Calculated properties

crystal & space group & method & remark & result \\
\hline
orthorhombic SrAgBeF₅ & Cmcm, orthorhombic & DFT (r2SCAN) & - & formation energy relative to the convex hull 72 meV atom⁻¹; E_coh per atom 4.77 eV per atom; mass per unit volume 4.03 g/cm3 \\
orthorhombic TlCu₂TaS₄ & Ama2, orthorhombic & r²SCAN shifted to the HSE06 gap & - & refractive index in the long-wavelength limit 2.49; electronic contribution to the dielectric constant 6.22; optical constant n at 589 nm 2.68; long-wavelength birefringence 0.110; Δn at 589 nm 0.126; Abbe number 9.1 \\
monoclinic Pt(NH₃)₂(OH)₂Cl₂ & P2₁/m, monoclinic & r²SCAN+rVV10 & - & energy separation ΔE to the next valence band 0.01 eV \\
HgIn & R-3m & DFT (r2SCAN) & - & NN Hg–In separation 3.04 Å \\
Na2NiCoF6 & P21/c & r²SCAN+U & - & m* of holes at 2° from the normal to (001) 9.6 m_e; hole band mass in a direction inclined at 2° to [100] 14 m_e; b-axis hole effective mass 15 m_e \\
AgTi3Te6 & R-3 & r²SCAN+rVV10 & - & per-atom electron population of the occupied Te(5p) states 4.5; centre of gravity of the occupied Te 5p states with respect to the Fermi energy -3.09 eV \\
tetragonal SrLa₃Zn₄ & P4/mmm, tetragonal & DFT (r2SCAN) & metallic, and in good metals electrons carry most of the heat & K/G 1.70; longitudinal speed of sound 3.65 km s⁻¹; S-wave velocity V_S 2.10 km s⁻¹; mean sound velocity v_m 2.33 km s⁻¹; Debye temperature (Θ_D) 231 K; κ_L,min 0.48 W m-1 K-1 \\
hexagonal YAu₂Zn₃ & P6/mmm, hexagonal & DFT (r2SCAN) & - & real part of the dielectric function at 633 nm -6.0; imaginary part of the dielectric function at 633 nm 7.9 \\
monoclinic LiBa₃IrO₆ & C2/c, monoclinic & hybrid DFT (HSE06) & - & largest absolute integrated magnetization in any Ir atomic sphere 0.89 μ_B; largest absolute integrated magnetization in any O atomic sphere 0.19 μ_B \\
cubic BaAu₄Bi & F4̄3m, cubic & DFT (r2SCAN) & - & intensity reflection coefficient at 450 nm 62 %; intensity reflection coefficient at 550 nm 47 %; intensity reflection coefficient at 633 nm 59 %; intensity reflection coefficient at 650 nm 57 % \\
monoclinic Cs₂ReF₇ & C2/c, monoclinic & hybrid DFT (HSE06) & - & calculated VBM–CBM gap 3.61 eV \\
YZn2 & Fd-3m & DFT (r2SCAN) & - & atomic volume 18.8 A^3/atom \\